{"formula": "tetragonal Sc4TiN4", "sg": "I4/m, tetragonal", "case": "(001) surface plane", "xc": "r2SCAN", "work function [eV]": 2.8}
{"formula": "W2OsN", "sg": "P-6m2", "case": "(0001) surface", "xc": "PBEsol", "work function [eV]": 5.8}
{"formula": "orthorhombic Ti3SnO", "sg": "Cmcm, orthorhombic", "case": "(130) surface plane", "xc": "r2SCAN", "work function [eV]": 3.9}
{"formula": "rhombohedral Ti3H", "sg": "R-3m, rhombohedral", "case": "(0001) surface plane", "xc": "r2SCAN", "work function [eV]": 4.3}
{"formula": "In2SbTe", "sg": "P4/mmm", "case": "(210) surface", "xc": "r²SCAN+rVV10", "work function [eV]": 4.4}
{"formula": "La2Ru", "sg": "I4/mmm", "case": "(001) surface", "xc": "r²SCAN+rVV10", "work function [eV]": 3.2}
{"formula": "triclinic LiCr4N5", "sg": "P-1, triclinic", "case": "(21-1) surface plane", "xc": "r2SCAN", "work function [eV]": 4.3}
{"formula": "orthorhombic Ta2WC3", "sg": "Immm, orthorhombic", "case": "(001) surface plane", "xc": "r2SCAN", "work function [eV]": 3.9}